Calculated properties

r2SCAN meta-GGA gives orthorhombic rubidium barium oxide Rb2BaO2 in No. 60 (temperature: 300) a largest eigenvalue of κ_lat (r2SCAN, phonon BTE, T = 300 K) of 0.98 W/mK, an isotropic average of the lattice thermal conductivity tensor at 300 K without isotopic disorder (phonon Boltzmann equation, r2SCAN meta-GGA) of 0.87 W/mK, a τ_4ph⁻¹/τ_tot⁻¹ for heat-carrying modes (r2SCAN-BTE, T = 300 K) of 14.2 %, a phonon mean free path at which the normalized cumulative κL reaches 0.5 (BTE with r2SCAN, T = 300 K) of 6.1 nm, a κL along a at 300 K (BTE, r2SCAN) of 0.74 W/mK and a κph(300 K) parallel to b from the Peierls–Boltzmann equation at the r²SCAN level of 0.88 W/mK. r2SCAN+rVV10 predicts that orthorhombic Si1 Te1 in No. 36 (temperature: 300) has a largest eigenvalue of κ_lat (r2SCAN, phonon BTE, T = 300 K) of 13.91 W/mK, an isotropic average of the lattice thermal conductivity tensor at 300 K without isotopic disorder (phonon Boltzmann equation, r2SCAN meta-GGA) of 9.85 W/mK, a τ_4ph⁻¹/τ_tot⁻¹ for heat-carrying modes (r2SCAN-BTE, T = 300 K) of 9.9 %, a phonon mean free path at which the normalized cumulative κL reaches 0.5 (BTE with r2SCAN, T = 300 K) of 26.4 nm, a κL along a at 300 K (BTE, r2SCAN) of 12.73 W/mK and a κph(300 K) parallel to b from the Peierls–Boltzmann equation at the r²SCAN level of 1.46 W/mK. r2SCAN meta-GGA gives Mg2HgZn2Se5 in I-4m2 a largest eigenvalue of κ_lat (r2SCAN, phonon BTE, T = 300 K) of 3.20 W/mK. r2SCAN+rVV10 gives orthorhombic Cd1 Mg2 S2 Te1 in No. 36 a largest eigenvalue of κ_lat (r2SCAN, phonon BTE, T = 300 K) of 6.62 W/mK. r2SCAN meta-GGA predicts that cubic aluminum bismuth phosphide Al8BiP7 in No. 216 has a largest eigenvalue of κ_lat (r2SCAN, phonon BTE, T = 300 K) of 33.14 W/mK. r2SCAN+rVV10 gives tetragonal zinc beryllium telluride ZnBeTe2 in No. 122 (temperature: 300, grain: 20) a largest eigenvalue of κ_lat (r2SCAN, phonon BTE, T = 300 K) of 17.18 W/mK, an isotropic average of the lattice thermal conductivity tensor at 300 K without isotopic disorder (phonon Boltzmann equation, r2SCAN meta-GGA) of 17.74 W/mK, a τ_4ph⁻¹/τ_tot⁻¹ for heat-carrying modes (r2SCAN-BTE, T = 300 K) of 9.6 %, a phonon mean free path at which the normalized cumulative κL reaches 0.5 (BTE with r2SCAN, T = 300 K) of 204.1 nm, a κL along a at 300 K (BTE, r2SCAN) of 17.18 W/mK and a κph(300 K) parallel to b from the Peierls–Boltzmann equation at the r²SCAN level of 17.18 W/mK. r2SCAN meta-GGA predicts that monoclinic gallium aluminum nitride GaAl2N3 in No. 8 has a largest eigenvalue of κ_lat (r2SCAN, phonon BTE, T = 300 K) of 156.20 W/mK. r2SCAN meta-GGA predicts that fergusonite LaNbO4 in No. 15 has a largest eigenvalue of κ_lat (r2SCAN, phonon BTE, T = 300 K) of 3.41 W/mK.